Formula	System	Theory	Remark	Transition level above valence band (+1/0) [eV]	Transition level below conduction band (+1/0) [eV]
orthorhombic diruthenium trisilicide	As replacing Si (AsSi), Wyckoff position 8d at (0.13, 0.4, 0.4)	DFT-HSE06	further charges may be stable	1.09	0.00